Simulation summary

tetragonal AgAuZr2 (P4/mmm, #123) by EAM (force field) => isotropic shear modulus μ (Hill approximation) 25.77 GPa, Hill-averaged Young's modulus 72.31 GPa, C11 178.1 GPa, C12 86.82 GPa, C13 114.7 GPa, C33 132.2 GPa
hexagonal CaO3Pd (P6322, #182) by SevenNet-0 (machine-learned potential) => isotropic shear modulus μ (Hill approximation) 33.13 GPa, Hill-averaged Young's modulus 88.71 GPa, C11 127.2 GPa, C12 74.45 GPa, C13 67.73 GPa, C33 151.2 GPa
orthorhombic AuPd2Zr2 (Cmcm, #63) by PET-OMat-S (machine-learned potential) => isotropic shear modulus μ (Hill approximation) 37.93 GPa, Hill-averaged Young's modulus 104.0 GPa, isotropic Poisson ratio (VRH) 0.370, longitudinal wave speed c_L in a polycrystal 4.173 km s⁻¹, transverse acoustic velocity v_T in polycrystalline form 1.893 km s⁻¹, elastic-constant Debye temperature T_D 239.9 K
tetragonal Hf2RuZn (P4/mmm, #123) by PET-MAD-S 1.6 (machine-learned potential) => isotropic shear modulus μ (Hill approximation) 49.27 GPa, Hill-averaged Young's modulus 132.0 GPa, C11 219.9 GPa, C12 87.94 GPa, C13 115.4 GPa, C33 159.7 GPa
trigonal AlAs3GaIn (P3m1, #156) by PBEsol => isotropic shear modulus μ (Hill approximation) 34.43 GPa, Hill-averaged Young's modulus 87.91 GPa, C11 117.5 GPa, C12 42.65 GPa, C13 35.66 GPa, C33 127.4 GPa
trigonal CaGa2Pt2Sc (P-3m1, #164) by PET-OMAD-S (machine-learned potential) => isotropic shear modulus μ (Hill approximation) 30.48 GPa, Hill-averaged Young's modulus 81.21 GPa, C11 175.5 GPa, C12 106.5 GPa, C13 48.24 GPa, C33 74.82 GPa
cubic Nb3V (Fm-3m, #225) by PET-MAD-S 1.6 (machine-learned potential) => isotropic shear modulus μ (Hill approximation) 19.13 GPa, Hill-averaged Young's modulus 54.65 GPa, C11 170.1 GPa, C12 105.0 GPa, C44 13.20 GPa, isotropic Poisson ratio (VRH) 0.428
monoclinic InLi4Sc3Te8 (C2/m, #12) by PET-OMAD-S (machine-learned potential) => isotropic shear modulus μ (Hill approximation) 24.15 GPa, Hill-averaged Young's modulus 61.00 GPa, maximum zone-centre phonon frequency ω_max of the modelled cell 316.9 1/cm, E_mix (ref. LiScTe2 and LiInTe2, both Pnnm) 7.591 meV per atom, isotropic Poisson ratio (VRH) 0.263, longitudinal wave speed c_L in a polycrystal 3.741 km s⁻¹